{"formula": "Sr3SnS4", "sg": "Pmmm", "xc": "HSE06", "calculated band gap E_g [eV]": 1.97}